Calculated properties

When Li₂MgSiSe₄ [I4̄] is calculated with DFT-r2SCAN, the mean atomic volume is 23.8 Å^3/atom.
We ran r²SCAN+rVV10 on the (021) facet of LiHgZnInSe₂S₂ [P1] and found that its surface energy is 0.54 J/m².
We ran DFT-r2SCAN on CsCa₃Ge₄ [Pmmn] and found that its E_form is -0.60 eV/atom.
When KSc8Zr12C16S2Cl6 [C2/m] is calculated with DFT-r2SCAN, the calculated band gap is 0.00 eV.
When MoBe₂ [I4/mmm] is calculated with DFT-r2SCAN, the total magnetic moment per atom is 0.00 Bohr magnetons per atom.
We ran r²SCAN+rVV10 on AlTe [P2/m] and found that its calculated density is 3.96 g/cm3, its formation energy ΔEcp relative to the most competing phases is 51 meV/atom and its cohesion energy is 3.50 eV/atom.
When ordered Mg₀.₇₅Cd₀.₂₅Te [P4̄m2] is calculated with HSEsol, the mean atomic volume is 33.4 Å^3/atom.
When the (1-21) surface of La5Sc3O12 [P-1] is calculated with DFT-r2SCAN, the surface energy is 0.90 J/m².
We ran a search for hops corrected in HSE06 (with a learned potential, which alone relaxed some or all structures) on CaSnO₃ [R3̄] (ion: Cu, by: interstitial, directions: 1) and found that its HSE06 migration barrier of interstitial Cu along the lowest-energy path is 1.81 eV.
We ran r²SCAN+rVV10 on BiAs₃O₆ [P2₁2₁2₁] and found that its mean atomic volume is 15.6 Å^3/atom.
When Y₆Ni₂₃ [P3m1] is calculated with DFT-r2SCAN, the E_form is -0.26 eV/atom.
We ran DFT-r2SCAN on Hf2NbSi2 [P4/mbm] and found that its calculated density is 9.75 g/cm3, its formation energy ΔEcp relative to the most competing phases is -30 meV/atom, its cohesion energy is 6.56 eV/atom and its DOS at the Fermi level is 0.34 per eV per atom.
We ran GW (G0W0 from r²SCAN) on Sr₃MgZnAs₂Se₂ [R3m] (start: r²SCAN) and found that its calculated band gap is 2.09 eV.
When NdHfSbO₆ [P312] is calculated with the study of doping limits (r²SCAN, against HSE06's band edges), the n-type dopability limit below the conduction-band minimum (CBM) is 1.50 eV and the p-type pinning energy relative to the VBM is 2.87 eV.
We ran r²SCAN+rVV10 on SrAg2Au4 [I4/mmm] and found that its calculated density is 13.01 g/cm3, its formation energy ΔEcp relative to the most competing phases is 5 meV/atom, its cohesion energy is 3.73 eV/atom and its DOS at the Fermi level is 0.34 per eV per atom.
We ran HSEsol on Tl3InSn3O12 [P-1] and found that its calculated Eg (direct) is 1.73 eV, its calculated density is 9.00 g/cm3 and its formation energy ΔEcp relative to the most competing phases is 49 meV/atom.